We ran r2SCAN on Ca₃Hg in Pnma and found that its work of adhesion W_ad on Al(111) (r2SCAN) is 1.32 J/m^2, its r2SCAN interface energy with Al(111) is 0.25 J/m^2 and its r2SCAN wetting ratio with Al(111) is 0.70.